compound	symmetry	system	theory	remark	result
BaCu$_9$Sn$_4$(001) slab	I4/mcm	-	RPBE	-	O adsorption energy (RPBE) 0.42 eV; RPBE adsorption energy of CO -0.59 eV; relative adsorption energy E$_{ad}$(O) − E$_{ad}$(CO) at the RPBE level 1.01 eV
Ca$_2$NiP$_2$Pt	Pmc2$_1$	-	DFT-r2SCAN	-	compression modulus 99 GPa
CdMgP$_4$Sn$_2$	I$\bar{4}$	-	a search for surface states (r2SCAN+rVV10)	may differ on a face or cut of like energy	calculated extent of unoccupied surface states into the band gap 0.24 eV; calculated band gap narrowing due to occupied surface states 0.00 eV; calculated portion of the bandgap spanned by surface states 0.24 eV
NNb$_2$Ti	P4/nmm	neutral nitrogen vacancy, N-rich	DFT-r2SCAN	-	defect formation enthalpy ΔH$_f$ 3.45 eV